Computed values

FeGa3N4 in P-43m, no. 215
functional: PBEsol+SOC
remark: not the ground state; doubtful: it includes the strain energy of another functional's geometry
enthalpy of mixing ΔH_mix from the F-43m end members GaN and FeN: 212.1 meV per atom